Mg3HgO4 [C2/m] by DFT (PBEsol) => volume 11 A^3/atom
Cu2PdNi5 [I4/mmm, no. 139] by r2SCAN meta-GGA => ρ_calc 9.642 g/cm³, nearest-neighbor distance averaged over all atoms 2.515 Å, cell length a 5.030 Å, length of lattice vector c 7.174 Å, average Ni-site bond length (12 nearest neighbors) 2.522 Å
ordered CdS0.2Se0.8 [I4/mmm, no. 139] by r2SCAN meta-GGA => volume 22 A^3/atom
Hf2N2Se [Immm] by PET-MAD-S 1.6 (machine-learned potential) => K0 126 GPa
Y3LaSb2Se2 [Pm, no. 6], -1% (100) biaxial strain by DFT (PBEsol) => electronic density of states near the Fermi level (within about 0.2 eV) 0.410 states/eV per atom, strain energy per atom 1.595 meV atom⁻¹, average in-plane normal stress (+ tensile, − compressive) -0.959 GPa
Al3CuIrMo [P2/m, no. 10] by DFT (PBEsol) => electronic density of states near the Fermi level (within about 0.2 eV) 0.609 states/eV per atom, Voigt–Reuss–Hill shear modulus 48.57 GPa, Hill-averaged Young's modulus 129.3 GPa, Drude ħω_p (rms average over x, y and z) 4.127 eV, orientationally averaged ρλ figure of merit 13.80 10⁻¹⁶ Ω m², Hill-averaged Poisson ratio 0.332
Zn3ZrTi2 [P4/mmm, no. 123], keeping the Ti2NbZn3 lattice by AM05 => electronic density of states near the Fermi level (within about 0.2 eV) 0.922 states/eV per atom
SnAuCa2 [P4/mmm, no. 123] by DFT (PBEsol) => calculated energy gap 0.0 eV
InSrRb2 [P4/mmm, no. 123] by r2SCAN+SOC (remark: doubtful) => electronic density of states near the Fermi level (within about 0.2 eV) 1.189 states/eV per atom, average vF 2.534 10⁵ m/s
Pt2NbMg [P4/mmm, no. 123] by r2SCAN meta-GGA => cell length a 2.878 Å, length of lattice vector c 7.636 Å, ρ_calc 13.32 g/cm³, nearest-neighbor distance averaged over all atoms 2.777 Å
BiPb4Au4Sb3 [P-43m, no. 215] by HSE06 hybrid DFT (remark: doubtful) => electronic density of states near the Fermi level (within about 0.4 eV) 0.239 states/eV per atom
SbRuF6 [R-3, no. 148] by DFT (PBEsol) (remark: without LO-TO splitting) => highest optical phonon frequency at Γ 527 cm⁻¹
YSc3Al2N6 [P2/m] by HSE06 hybrid DFT => calculated energy gap 1.4 eV
Ir2CoScB2 [Cccm, no. 66] by r2SCAN+SOC => electronic density of states near the Fermi level (within about 0.4 eV) 0.406 states/eV per atom
Pd6GeSi2 [P-62m] by HSE06 hybrid DFT => volume 14 A^3/atom
GaTiMg2 [P4/mmm, no. 123] by rSCAN => volume 18 A^3/atom